Simulation summary

compound, method, formation energy [eV per atom]
kappa-phase Zr9Mo4B, r2SCAN, -0.13